Computed values

## cubic MgScNiCu (F-43m), Cd substitutional on Sc (Cd(Sc)), substituted fraction x = 1/8
r2SCAN results
near-Fermi-level density of states (DOS, window half-width ≈ 0.4 eV): 0.574 states/eV per atom

## NaO3Cl (P213), (001) surface, 9.9 Å film
HSE06 results
computed E_gap: 7.00 eV

## monoclinic lutetium digermanate (C2/m)
PBEsol results
enthalpy of formation: -2.67 eV/atom

## In5AlP3Sb3 (Cm), Te substituting for Sb (next to 4 In), 1 in 9
r2SCAN results
remark: doubtful
substitutional energy: -0.06 eV

## rhombohedral In5Ga2As2Sb5 (R3m), neutral Sb monovacancy (V(Sb)) (site 2 of 5), 42-site supercell, all Δμ = 0 relative to the elemental phases
MACE-MPA-0 (machine-learned potential) results
E_form: 1.78 eV

## face-centered cubic zirconium (110), 11.0 Å thick layer
PBEsol results
near-Fermi-level density of states (DOS, window half-width ≈ 0.2 eV): 1.527 states/eV per atom

## monoclinic Pt3AgCu8 (C2/m)
EAM (force field) results
incompressibility: 139 GPa

## L10 CoNi (110), 8.6 Å thick layer
rMGGAC results
magnetic moment: 1.35 Bohr magnetons per atom

## trigonal CsSrSbBr6 (11-20) (P312), 3.8 Å thick layer
HSE12 results
remark: doubtful: the cells may differ in a second way, such as a distortion that only some of them made, so their differences needn't come from the stated change
electron affinity: 3.78 eV

## r-TiAl2, Mg substitutional on Al (Mg(Al)) (next to 8 Al and 4 Ti), substituted fraction x = 1/16
PBEsol results
near-Fermi-level density of states (DOS, window half-width ≈ 0.4 eV): 0.470 states/eV per atom

## V2CSn MAX phase (11-20), 4.6 Å thick layer
r2SCAN results
average nearest-neighbor distance: 2.160 Å
film thickness measured between the outermost atomic centers: 3.361 Å
smallest interatomic separation: 1.917 Å

## monoclinic distrontium silicate, Ru substitutional on Sr (Ru(Sr)) (17-fold site), substituted fraction x = 1/8
TPSS results
remark: doubtful: the run may have ended in a false, metastable or unconverged electronic or spin state
total magnetic moment per cell: 2 μ_B
largest on-site spin moment: 1.625 μ_B

## orthorhombic zirconium(IV) oxide (Pca2_1)
AM05 results
computed largest energy gap near the Fermi level: 3.879 eV
computed energy of the lowest unoccupied state relative to the highest occupied state: 3.879 eV
expt.: ZrO2 (phase not stated): band gap = 5.83 eV

## orthorhombic SrLa7 (Immm)
HSE06 results
near-Fermi-level density of states (DOS, window half-width ≈ 0.2 eV): 1.300 states/eV per atom

## tetragonal Si5C3 (I-42m), neutral C monovacancy (V(C)) (site 1 of 2), 40-site supercell
HSE06 results
computed largest energy gap near the Fermi level: 0.454 eV
computed energy of the lowest unoccupied state relative to the highest occupied state: 0.000 eV
total magnetic moment per cell: 2 μ_B
largest on-site spin moment: 0.116 μ_B

## monoclinic CsRbCd2P2 (C2/m)
PET-OMat-S (machine-learned potential) results
mean atomic volume: 32.5 Å^3/atom

## Mg2Zr2Zn, film with its surfaces parallel to the (001) planes, thickness ≈ 10 Å, indices referred to the ordered cell, In substituted for the outermost Mg
r2SCAN results
work function: 4.19 eV

## monoclinic VNbO4 (001) (C2/m), 6.2 Å thick layer
r2SCAN results
ionisation energy: 4.27 eV

## monoclinic ordered CuTe0.5Se1.5 (Cc), S substitutional on Se (S(Se)) (site 2 of 3), substituted fraction x = 1/18
r2SCAN results
lattice parameter a: 6.748 Å
b-axis length: 11.53 Å
unit cell dimension c: 7.543 Å
average distance from the dopant site to its 4 nearest neighbors: 2.351 Å
volumetric strain based on volume per atom: -0.724 %

## orthorhombic ScTa2Ru (010) (Immm), 9.0 Å thick layer
v2-sregTM results
work function: 4.47 eV

## orthorhombic ordered AlAs0.6Sb0.4 (010) (Imm2), 10.4 Å thick layer
PBEsol results
γ_surf: 0.66 J/m2

## tetragonal CeAu4Zn2 (I4/mmm)
GAM results
near-Fermi-level density of states (DOS, window half-width ≈ 0.4 eV): 1.446 states/eV per atom
spin polarisation near the Fermi level: 71.39 %
largest on-site spin moment: 1.117 μ_B

## hexagonal Ti3Ni (P6_3/mmc)
PBEsol results
remark: doubtful: the cell and its end members may not have kept one structure
enthalpy of mixing ΔH_mix with respect to pure P63/mmc titanium and P63/mmc nickel: -96.66 meV atom⁻¹

## rhombohedral MgGa2Te4 (R-3m), I substitutional on Te (I(Te)) (3-fold site), 6.25% I doping
r2SCAN+D3(BJ) results
lattice parameter a: 4.253 Å
unit cell dimension c: 41.51 Å
average distance from the dopant site to its 3 nearest neighbors: 2.888 Å
volumetric strain based on volume per atom: 0.950 %